Calculated properties

We ran r2SCAN+SOC on monoclinic InAlS2 (C2/m, #12) and found that its spin-orbit-induced spin splitting in the valence band is 0.00 meV, its linear spin-splitting coefficient for holes is 0.00 eV Å, its spin splitting ΔCB is 0.00 meV and its spin-splitting coefficient αCB is 0.00 eV Å.